Calculated properties

InGaAlN3 (P21) by LDA => volume per atom 12.0 Å³ per atom
cubic barium chloride (Fm-3m, cubic), (111) surface plane, film thickness 4.3 Å by PBEsol => surface energy γ 0.21 J m-2
Ga$_4$AsN$_3$ (P-43m, cubic), point defect $\mathrm{Pb_{Ga}}$, site fraction 1/16 by PBEsol => substitution energy 2.16 eV
hexagonal WSi2 (P6222), (0001) surface, 11.0 Å film by WC (remark: doubtful: it includes the strain energy of another functional's geometry) => surface energy γ 2.13 J m-2